We ran optB88-vdW on Pt4Cu3AgBi8 (space group #164) (remark: doubtful: it includes the strain energy of another functional's geometry) and found that its PtAgBi2–PtCuBi2 mixing energy (P-3m1 endmembers as reference) is 10.37 meV/atom.